Calculated properties

Q: What does CCSD(T)//ωB97X-D3(BJ) give for gaseous AlCl2(NMe3) (name: dichloro(trimethylamine)aluminium) (remark: not checked against measurements)?
A: The first vertical ionization energy is 6.99 eV, the adiabatic ionisation potential (AIP) is 5.79 eV, the vertical electron affinity (VEA) is 0.52 eV, the EA_ad is 1.22 eV and the vertical detachment energy of the anion is 2.28 eV.